Calculated properties

| Crystal | System | Theory | Remark | Relative energy E_rel (bulk P42/mnm rutile = 0) [meV per cation] | Relative energy of the corresponding bulk phase (bulk rutile, P42/mnm, taken as zero) [meV per cation] |
|---|---|---|---|---|---|
| free-standing (111)-cut slab of Pbca TiO2 (brookite) containing 3 layers of metal atoms | indices in the a, b, c = 9.2, 5.4, 5.1 Å setting, adsorbate-free | one-shot HSE06 on r2SCAN+rVV10 orbitals and geometries | not checked against measurements; these methods wrongly put other TiO2 phases below rutile | 283.5 | -42.7 |